Computed values

| compound | symmetry | system | theory | result |
|---|---|---|---|---|
| ordered Ge$_{1.5}$Si$_{1.5}$N$_4$ | No. 6 | (001) plane strained biaxially by -1% | mBJ | effective mass of electrons 0.39 m_e |
| Tl2Ba2CuO6 | I4/mmm | - | vdW-DF-C09 | enthalpy of formation -1.69 eV/atom |